Computed values

Q: What does r2SCAN meta-GGA give for the Co-Rh-Ir compound CoRh2Ir in Cm?
A: The plasma frequency is 4.85 eV, the rms Fermi velocity is 3.46 ×10⁵ m/s, the resistivity times mean free path is 8.06 ×10⁻¹⁶ Ω m², the lowest plasma frequency is 3.41 eV, the highest plasma frequency is 6.46 eV and the resistivity times mean free path along best axis is 4.89 ×10⁻¹⁶ Ω m².

Q: What does r2SCAN meta-GGA give for CrV3S6 in P-1?
A: The states at the Fermi level per eV per atom of its element (Cr 3d) is 0.11, the states at the Fermi level per eV per atom of its element (V 3d) is 0.59 and the states at the Fermi level per eV per atom of its element (S 3p) is 0.12.

Q: What does r2SCAN+U give for the zirconium vanadium oxide Zr11VO24 in Pmm2?
A: The electron density of states mass is 3.1 m_e, the effective density of conduction states at 300 K is 1.3e+20 per cm³, the distance to the next conduction band of its spin is 0.97 eV, the distance to the conduction bottom of the other spin is 0.83 eV, the hole mass is 32 m_e and the hole density of states mass is 9.7 m_e.

Task: estimate the r2SCAN meta-GGA result for the tantalum iridium silicide TaIrSi in Pnma.
Answer: permittivity at 633 nm (ε1) 11 and permittivity at 633 nm (ε2) 27